Simulation summary

At the PBE+D3(BJ) level, trigonal elemental selenium (space group P3₂21) (at a pressure of 2 GPa) shows a lattice parameter a of 3.920 Å, a cell parameter along the c axis of 5.153 Å, a volumetric mass density of 5.738 g/cc, an average nearest-neighbor distance of 2.459 Å, a shortest Se–neighbor distance in the first coordination shell of 2.459 Å and a maximum first-shell bond length around selenium of 2.459 Å. In experiments on Se (hexagonal, P3121) at ambient pressure, a = 4.35, c = 4.95 Å (X-ray diffraction). In experiments on Se (trigonal gray, P3121) at ambient pressure, the density is 4.8088 g/cm³ (X-ray density).
At the DFT-HSE06 level, cubic osmium(IV) sulfide (OsS₂) (space group Pa3̄) (lattice fixed to that of FeS₂) shows a calculated smallest direct gap of 1.234 eV.
At the SevenNet-l3i5 (machine-learned potential) level, monoclinic Cd₄Fe₂Se₃Te₃ (space group Pm) shows a volume of 30 Å³ per atom.
At the WC level, fluorite hafnium(IV) oxide (at a pressure of 9 GPa) shows a calculated smallest direct gap of 4.122 eV. In the lab, HfO2 (phase not stated) at ambient pressure shows a smallest direct gap of 5.9 eV.